Calculated properties

SrAl2Si2 (P-3m1) | r²SCAN+rVV10 | formation energy -0.36 eV per atom